Q: What does r2SCAN+rVV10 give for the band of the Si-O stretch of OH bonded to Si (mixed with the motion of the slab's own bonds; bend of OH bonded to Si; the higher in wavenumber of 2 such; 7 modes per cell) at the reacting site before the step Zr-O-H* + HfCl4 → Zr-O-HfCl3* + HCl (earlier: ZrCl4 binds at O-H and loses Cl as HCl, then H2O replaces the grafted group's Cl with OH, releasing HCl (three times)) on Q³ α-cristobalite SiO₂(101) surface (4.9 SiOH nm⁻²) (simulation cell of 1.6 nm²) (remark: not checked against measurements)?
A: The infrared intensity per cell for polarization perpendicular to the surface is 400 km/mol.